First-principles data

[r²SCAN] Ta3Nb3Pt2(10-10) surface (R32), 8.4 Å film: mean NN distance = 2.652 Å, vertical distance between the film's topmost and bottommost nuclei = 7.049 Å, shortest nearest-neighbor distance = 2.584 Å
[r2SCAN+SOC] HfTaSn2S8 (C2/m), bismuth on the tin site, 1 in 4: N(E) within ~0.4 eV of E_F = 0.299 states/eV per atom
[optB88-vdW] Ca2AgGa6Sn (P-4m2), neutral Sn-on-Ca antisite, 30-atom cell: N(E) within ~0.4 eV of E_F = 0.288 states/eV per atom
[GGA-PBEsol] La3Rh2AgIn3 (P31m), neutral lanthanum vacancy, 27-atom cell, from the pure elements: formation enthalpy = 3.27 eV
[LDA] TiAl3-type Pd3In (I4/mmm), Ti substituting for Pd (site 2 of 2), 1 in 24: N(E) within ~0.4 eV of E_F = 0.495 states/eV per atom
[r²SCAN] MgBe3Cd2Se6 (P1): formation energy = -0.91 eV atom⁻¹
[GGA-PBEsol] Na2HgSe2(110) surface (I4/mmm), 9.0 Å film: VBM depth below vacuum = 5.04 eV
[HSE] In2Ga2Al3Sb7 (P1), neutral indium vacancy (site 1 of 2), 28-atom cell: calculated largest energy gap near the Fermi level = 0.782 eV, calculated occupied-unoccupied gap = 0.000 eV
[N12] Sr3Mg2Au3Sn(010) surface (Amm2), 6.7 Å film (remark: doubtful: it includes the strain energy of another functional's geometry): surface energy γ = 0.78 J m-2
[HSE] Ti2MoPd(110) surface (Fm-3m), 6.6 Å film (remark: doubtful: it includes the strain energy of another functional's geometry): surface energy γ = 2.45 J m-2
[GGA-PBEsol] Gd2AgZn (P4/mmm): N(E) within ~0.2 eV of E_F = 0.880 states/eV per atom, mean carrier speed at the Fermi energy = 2.773 10⁵ m/s, spin polarization P close to the Fermi level = 4.10 %, maximum atom-resolved spin moment = 7.129 Bohr magnetons
[GGA-PBEsol] Cu2SiTe3 (Cm): bulk modulus B_0 = 62 GPa
[GGA-PBEsol] Ru5Ir6Co (Immm): bulk modulus B_0 = 350 GPa
[GGA-PBEsol] BaSr3Si8 (P-3m1): Θ_D (elastic) = 370.7 K, ω_max(Γ) of the simulation cell = 416.3 1/cm
[MS-B86bl] LaCu2Zn4(101) surface (I4/mmm), 12.1 Å film: work function = 4.33 eV
[HISS] V8Rh (I4/mmm), titanium on the vanadium site (next to 8 V), 1 in 24: N(E) within ~0.4 eV of E_F = 0.731 states/eV per atom